Computed values

MACE-MPA-0 (machine-learned potential) run on K3Tl2Br5 in I4/mmm finished: formation energy = -1.54 eV/atom